formula & system & theory & near-Fermi-level density of states (DOS, window half-width ≈ 0.2 eV) [states/eV per atom] \\
\hline
Ru3Ir2NiAl2 & slab model of the (110) surface, thickness t ≈ 8 Å (ordered-cell indices), Cu substitution at the outermost Al sites & GGA-PBEsol & 1.041 \\